Simulation summary

LaCs₃Sb₂Te₆ in C2/m, monoclinic / r2SCAN+rVV10 / calculated direct gap Eg,dir with spin-orbit coupling included: 1.71 eV
MgGa2Te2Se2 in C2 / r2SCAN+rVV10 / calculated direct gap Eg,dir with spin-orbit coupling included: 1.86 eV
LiCsTeBr₆ in P312, trigonal / r2SCAN+rVV10 / calculated direct gap Eg,dir with spin-orbit coupling included: 2.52 eV
CdTlRbF₄ in I4mm, tetragonal / r²SCAN / calculated direct gap Eg,dir with spin-orbit coupling included: 4.28 eV